Simulation summary

| Compound | Case | Method | Remark | Average length of the bonds undergoing the stretching vibration [Å] |
|---|---|---|---|---|
| hydroxylated α-Al₂O₃(0001) surface with 15.3 bridging OH groups per nm² | band of the C-O stretch of CO bonded to Ru (the lower in wavenumber of 2 such; one mode per cell) at the reacting site after the step Ru(dmbd)(CO)3 → Ru(dmbd)(CO)2* + CO (dmbd = 2,3-dimethylbutadiene), 1.4 nm² cell | GGA-PBEsol | the product may have lower forms | 1.166 |